With PBE+U, we obtain for CoZrTa2O8 [P2, monoclinic] a formation energy of -3.2 eV/atom.